Calculated properties

Within DFT (PBEsol), YScN2 (space group C2/m) (under uniaxial strain of +1.6% in the [100] direction) is found to have a distance from yttrium to the furthest atom in its first coordination sphere of 2.422 angstrom and a mean transverse normal strain of -0.306 %. YNbO4 (yttrium niobate) (space group P21/c) (+1.2% isotropic strain within the (001) plane) was studied in DFT (r2SCAN), where its distance from yttrium to the furthest atom in its first coordination sphere equals 2.357 angstrom and its strain along the (001) plane normal equals -0.953 %.